DFT results

Cd3Hg2Zn2S7 (Cm), Ga substituting for Hg (site 1 of 2), 1 in 6 / HSE06 (remark: doubtful: it includes the strain energy of another functional's geometry) / energy of substitution: -0.55 eV
Au-In compound Au6In (P4/mmm), lead dopant on an indium site, substitution level 1/4 / PET-MAD-S 1.6 (machine-learned potential) / energy of substitution: 0.89 eV
Fe13Ge3 (iron germanide) (Pm-3m), lithium dopant on a germanium site, substitution level 1/6 / PET-OMat-S (machine-learned potential) / energy of substitution: 1.28 eV
ZrPdAs (zirconium palladium arsenide) (P63/mmc), titanium dopant on a zirconium site (site 1 of 2), substitution level 1/16 / PET-OMat-S (machine-learned potential) / energy of substitution: 1.02 eV
AgGaTe2 (silver gallium telluride) (I-42d), cobalt dopant on a gallium site, substitution level 1/8 / SOGGA11 (remark: doubtful: it includes the strain energy of another functional's geometry) / energy of substitution: 1.18 eV
La3Pt3Ge (lanthanum platinum germanide) (P-1), zinc dopant on a germanium site, substitution level 1/4 / PBEsol / energy of substitution: 0.55 eV
RbK2Ag3Sb2 (rubidium potassium silver antimonide) (R-3m), zinc dopant on a silver site, substitution level 1/12 / HSE06 (remark: doubtful: it includes the strain energy of another functional's geometry) / energy of substitution: 0.96 eV
CaGa4O7 (C2/c), Sn substituting for Ga (site 1 of 2), 1 in 8 / optB88-vdW (remark: doubtful: it includes the strain energy of another functional's geometry) / energy of substitution: 2.32 eV
TiCu2Al (Fm-3m), In substituting for Al, 1 in 8 / vdW-DF2 (remark: doubtful: it includes the strain energy of another functional's geometry) / energy of substitution: 1.39 eV
YbOs2 (P63/mmc), Sr substituting for Yb, 1 in 12 / HSE06 (remark: doubtful: the cell isn't fully relaxed) / energy of substitution: 1.29 eV
Sc4C2SbP (P-6m2), tin dopant on an antimony site, substitution level 1/4 / LDA (remark: doubtful: it includes the strain energy of another functional's geometry) / energy of substitution: 0.29 eV
tetragonal SrHfO3, zirconium dopant on a hafnium site, substitution level 1/8 / BEEF-vdW (remark: doubtful: it includes the strain energy of another functional's geometry) / energy of substitution: 0.46 eV
ZnIn2SiO6 (R-3), Sn substituting for Si, 1 in 4 / HSE06 (remark: doubtful: it includes the strain energy of another functional's geometry) / energy of substitution: 3.81 eV
rock-salt GaN (Fm-3m), Be substituting for Ga, 1 in 27 / HSE06 (remark: doubtful: it includes the strain energy of another functional's geometry) / energy of substitution: 0.97 eV
Sn2Si5 (P1), Ge substituting for Si (site 7 of 10), 1 in 20 / SCAN (remark: doubtful: it includes the strain energy of another functional's geometry) / energy of substitution: 0.00 eV
ordered In0.25Al0.75As0.125Sb0.875 (P3m1), cadmium dopant on an indium site (next to 3 As and 1 Sb), substitution level 1/6 / LDA (remark: doubtful: it includes the strain energy of another functional's geometry) / energy of substitution: 0.58 eV
GdB4 (gadolinium boride) (P4/mbm), carbon dopant on a boron site (site 3 of 3), substitution level 1/32 / PBEsol / energy of substitution: 1.19 eV
Cd2Zn4STe5 (P1), Li substituting for Zn (site 2 of 4), 1 in 8 / WC (remark: doubtful: it includes the strain energy of another functional's geometry) / energy of substitution: -0.08 eV
Zr2AgS4 (zirconium silver sulfide) (Fd-3m), selenium dopant on a sulfur site, substitution level 1/32 / r2SCAN-L (remark: doubtful: it includes the strain energy of another functional's geometry) / energy of substitution: 0.48 eV
Ni2Ge (P63/mmc), Be substituting for Ni (14-fold site), 1 in 24 / r2SCAN / energy of substitution: 0.17 eV
Nb-Cu-In compound NbCuIn2 (P4/mmm), molybdenum dopant on a niobium site, substitution level 1/8 / HSE06 / energy of substitution: 1.21 eV
Ti4Pt3NiGe4 (titanium platinum nickel germanide) (P-4m2), antimony dopant on a germanium site (4-fold site), substitution level 1/16 / PET-OMat-S+D3(BJ) (machine-learned potential) / energy of substitution: 0.33 eV
Ag4TiTe4 (I-42m), Sb substituting for Ti, 1 in 4 / PET-MAD-S 1.6 (machine-learned potential) / energy of substitution: 3.38 eV
HfPd3Ga2 (P-3m1), Cd substituting for Pd (next to 7 Ga, 1 Hf and 6 Pd), 1 in 18 / PBEsol / energy of substitution: 1.46 eV
HfTaC2 (hafnium tantalum carbide) (R-3m), niobium dopant on a tantalum site, substitution level 1/7 / r2SCAN / energy of substitution: 0.13 eV
Cu2AlBSe4 (I-4), Ge substituting for B, 1 in 4 / r2SCAN / energy of substitution: 0.72 eV
TiNiSi (titanium nickel silicide) (P-62m), germanium dopant on a silicon site (next to 3 Ni and 6 Ti), substitution level 1/9 / LDA (remark: doubtful: it includes the strain energy of another functional's geometry) / energy of substitution: 0.43 eV
D019 MoIr3, titanium dopant on a molybdenum site, substitution level 1/6 / TM (remark: doubtful: it includes the strain energy of another functional's geometry) / energy of substitution: -1.82 eV
C54 TiSi2 (Fddd), Sn substituting for Ti, 1 in 12 / LDA (remark: doubtful: it includes the strain energy of another functional's geometry) / energy of substitution: 4.78 eV
Zr3V3C (zirconium vanadium carbide) (Fd-3m), boron dopant on a carbon site, substitution level 1/4 / r2SCAN / energy of substitution: 1.27 eV
ordered MoSe1.5Te0.5 (P-6m2), chlorine dopant on a tellurium site, substitution level 1/6 / BEEF-vdW / energy of substitution: -0.14 eV
ZnSiO3 ilmenite, rhodium dopant on a silicon site, substitution level 1/8 / BLYP (remark: doubtful: it includes the strain energy of another functional's geometry) / energy of substitution: 5.97 eV